Simulation summary

RPA@r2SCAN gives CaIr2In2 [I4/mmm] (started as I4/mmm) (remark: doubtful: it includes the strain energy of another functional's geometry) a formation energy from the elements of -0.29 eV atom⁻¹. r2SCAN gives Cd₂Ge₂As₃P [C2] a unit-cell edge length a of 12.60 Å, a unit-cell edge length b of 5.948 Å, a cell length c of 5.906 Å, a D_calc of 5.290 g/cm^3, an average nearest-neighbour interatomic distance of 2.439 Å and an interaxial angle β in the conventional cell of 117.4 °.